## Mg2SrBa3P4 in Cm
vdW-DF3-opt2 results
mixing energy relative to Ba2MgP2 and Sr2MgP2 in the Cmc21 structure: -6.868 meV/atom